Computed values

Formula & Symmetry & System & Functional & Remark & Result \\
\hline
trigonal NbW3CrN5 & #156 & under biaxial strain of -0.5% in the (0001) plane & PBEsol & doubtful & largest on-site spin moment 0.526 μB \\
MnTi2SnO6 & R3 & - & PBEsol & - & largest on-site spin moment 4.282 μB; direction-averaged hole mass m_h (harmonic mean) 1.710 m0 \\
hexagonal KNiZn3F9 & #188 & - & r2SCAN & - & largest on-site spin moment 1.770 μB \\
NbCoB & P-62m & - & LDA & doubtful & largest on-site spin moment 0.011 μB \\
orthorhombic GdNiAl4 & #63 & - & PBE+U & - & largest on-site spin moment 6.920 μB \\
VO2 & I4/m & - & HSE03 & - & largest on-site spin moment 0.813 μB \\
orthorhombic Cs3CuCrO4 & #38 & - & PBE+U & - & largest on-site spin moment 2.890 μB \\
monoclinic MnZn2Ta2O8 & #15 & - & PBE+U & - & largest on-site spin moment 4.620 μB \\
rhombohedral Rb2Pd3CrO6 & #166 & - & PBE+U & - & largest on-site spin moment 2.930 μB \\
trigonal ordered MnSe0.5Te0.5 & #156 & - & r²SCAN+rVV10 & not the ground state & largest on-site spin moment 4.507 μB \\
ilmenite MnCoO3 & - & - & HSE06 & - & largest on-site spin moment 2.603 μB \\
rhombohedral MgMnC2O6 & #148 & - & r²SCAN+rVV10 & - & largest on-site spin moment 4.257 μB \\
KCaCoF6 & P1 & - & PBE+U & - & largest on-site spin moment 3.270 μB \\
orthorhombic TiMnO4 & #31 & - & HSE06 & not the ground state & largest on-site spin moment 2.654 μB \\
V5Ga3Al & P63/mcm & - & PBE & - & largest on-site spin moment 0.000 μB \\
monoclinic Li2VF5 & #15 & - & PBE+U & - & largest on-site spin moment 1.900 μB \\
orthorhombic Eu3TlAs3 & #62 & - & PBE+U & - & largest on-site spin moment 6.730 μB \\
tetragonal Rb2SrV2O7 & #139 & - & r2SCAN & - & largest on-site spin moment 0.000 μB \\
orthorhombic Ba2EuInP3 & #62 & - & PBE+U & - & largest on-site spin moment 6.730 μB \\
trigonal CdHgMn2S4 & #156 & - & r2SCAN & not the ground state & largest on-site spin moment 4.309 μB \\
orthorhombic La3CeO4 & #38 & P = 15 GPa & r2SCAN & - & largest on-site spin moment 0.865 μB \\
AgCuCr2Se4 & Cm & - & r2SCAN & - & largest on-site spin moment 3.108 μB \\
trigonal TlCdFeF6 & #163 & - & PBE+U & - & largest on-site spin moment 4.410 μB \\
V3InO6 & R3 & on the lattice of V3GaO6 & PBE & - & largest on-site spin moment 1.192 μB \\